Simulation summary

| compound | system | method | remark | result |
|---|---|---|---|---|
| bare (110)-oriented tantalum surface | ordered monolayer of the carboxylic acid C12H22O2 (R-COOH → RCOO* + ½ H2, R = undec-10-enyl), 5.21 molecules per nm², 2 per cell | r2SCAN+rVV10 on rev-vdW-DF2 geometries | this kind of calculation missed its lab check; such changes were mostly too negative; a carboxylate has bent over, and binds through its carbon too | change in work function on coating -1.12 eV |
| pristine (110) face of NiAl | ordered monolayer of the carboxylic acid C13H23F3O2 (R-COOH → RCOO* + ½ H2, R = 12,12,12-trifluorododecyl), 4.33 molecules per nm², 1 per cell | BEEF-vdW on rev-vdW-DF2 geometries | this kind of calculation missed its lab check; such changes were mostly too negative | change in work function on coating -0.33 eV |
| bare GaN(10-10) | ordered monolayer of the carboxylic acid C3H6O2 (R-COOH → RCOO* + H*, R = ethyl, H* on a surface anion), 3.04 molecules per nm², 1 per cell | rev-vdW-DF2 | this kind of calculation missed its lab check; such changes were mostly too negative | change in work function on coating (the step in the vacuum level, with no band bending) -1.60 eV |
| bare (111)-oriented rhodium surface | ordered monolayer of the phosphonic acid C11H23O3P (R-PO(OH)2 → RPO3H* + ½ H2, R = undec-10-enyl), 4.02 molecules per nm², 1 per cell | BEEF-vdW on rev-vdW-DF2 geometries | this kind of calculation missed its lab check; such changes were mostly too negative | change in work function on coating -1.26 eV |
| uncoated wurtzite-phase ZnO (10-10) | ordered monolayer of the alcohol C10H5F17O (R-OH → RO* + H*, R = 1H,1H,2H,2H-perfluorodecyl, H* on a surface anion), 2.98 molecules per nm², 1 per cell | r2SCAN+rVV10 on rev-vdW-DF2 geometries | this kind of calculation missed its lab check; such changes were mostly too negative; protons moved, so the layer isn't quite the equation's product | change in work function on coating (the step in the vacuum level, with no band bending) 0.14 eV |
| bare β-Ga2O3(010) | ordered monolayer of the carboxylic acid C5H10O2 (R-COOH → RCOO* + H*, R = butyl, H* on a surface anion), 2.91 molecules per nm², 2 per cell | BEEF-vdW on rev-vdW-DF2 geometries | this kind of calculation missed its lab check; such changes were mostly too negative | change in work function on coating (the step in the vacuum level, with no band bending) -1.64 eV |
| pristine (110) face of RuAl | ordered monolayer of the phosphonic acid C4H11O3P (R-PO(OH)2 → RPO3* + H2, R = butyl), 3.19 molecules per nm², 2 per cell | optB88-vdW on rev-vdW-DF2 geometries | this kind of calculation missed its lab check; r2SCAN+rVV10's magnetism here may be an artefact; such changes were mostly too negative; noisy by about 0.05 eV; the molecules pull a cation off the surface, and may etch it | change in work function on coating -1.36 eV |
| bare (111)-oriented iridium surface | ordered monolayer of the phosphonic acid C10H6F17O3P (R-PO(OH)2 → RPO3H* + ½ H2, R = 1H,1H,2H,2H-perfluorodecyl), 2.24 molecules per nm², 1 per cell | r2SCAN+rVV10 on rev-vdW-DF2 geometries | this kind of calculation missed its lab check; such changes were mostly too negative | change in work function on coating -0.89 eV |
| bare (0001)-oriented titanium surface | ordered monolayer of the carboxylic acid C9H18O2 (R-COOH → RCOO* + ½ H2, R = octyl), 3.85 molecules per nm², 2 per cell | optB88-vdW on rev-vdW-DF2 geometries | this kind of calculation missed its lab check; r2SCAN+rVV10's magnetism here may be an artefact; such changes were mostly too negative; noisy by about 0.05 eV; a carboxylate has bent over, and binds through its carbon too; without spin, though the layer may be magnetic | change in work function on coating -1.46 eV |
| bare Nb(110) | ordered monolayer of the thiol C18H38S (R-SH → RS* + ½ H2, R = octadecyl), 5.21 molecules per nm², 2 per cell | r2SCAN+rVV10 on rev-vdW-DF2 geometries | this kind of calculation missed its lab check; such changes were mostly too negative | change in work function on coating -2.44 eV |
| bare rutile SnO2(110) | ordered monolayer of the phosphonic acid C11H25O4P (R-PO(OH)2 → RPO3H* + H*, R = 11-hydroxyundecyl, H* on a surface anion), 2.33 molecules per nm², 1 per cell | BEEF-vdW on rev-vdW-DF2 geometries | this kind of calculation missed its lab check; sensitive to the slab's thickness; such changes were mostly too negative; protons moved, so the layer isn't quite the equation's product | change in work function on coating (the step in the vacuum level, with no band bending) -1.15 eV |
| adsorbate-free rutile-type TiO2(110) | ordered monolayer of the thiol C6H6S (R-SH → RS* + H*, R = phenyl, H* on a surface anion), 2.61 molecules per nm², 1 per cell | optB88-vdW on rev-vdW-DF2 geometries | this kind of calculation missed its lab check; sensitive to the slab's thickness; such changes were mostly too negative | change in work function on coating (the step in the vacuum level, with no band bending) -0.56 eV |
| pristine (100) face of TiN | ordered monolayer of the phosphonic acid C11H26NO3P (R-PO(OH)2 → RPO3H* + ½ H2, R = 11-aminoundecyl), 4.48 molecules per nm², 2 per cell | rev-vdW-DF2 | this kind of calculation missed its lab check; such changes were mostly too negative | change in work function on coating 0.27 eV |
| bare (0001)-oriented ruthenium surface | ordered monolayer of the sulfonic acid C6H6O3S (R-SO3H → RSO3* + ½ H2, R = phenyl), 4.54 molecules per nm², 2 per cell | optB88-vdW on rev-vdW-DF2 geometries | this kind of calculation missed its lab check; such changes were mostly too negative; noisy by about 0.05 eV | change in work function on coating -2.99 eV |
| bare tetragonal SrTiO3(001), SrO-ended | ordered monolayer of the thiol C8H18S (R-SH → RS* + H*, R = octyl, H* on a surface anion), 4.95 molecules per nm², 3 per cell | rev-vdW-DF2 | this kind of calculation missed its lab check; such changes were mostly too negative; protons moved, so the layer isn't quite the equation's product | change in work function on coating (the step in the vacuum level, with no band bending) 1.90 eV |
| bare (111)-oriented nickel surface | ordered monolayer of the thiol C12H23F3S (R-SH → RS* + ½ H2, R = 12,12,12-trifluorododecyl), 3.21 molecules per nm², 1 per cell | BEEF-vdW on rev-vdW-DF2 geometries | this kind of calculation missed its lab check; such changes were mostly too negative | change in work function on coating -0.86 eV |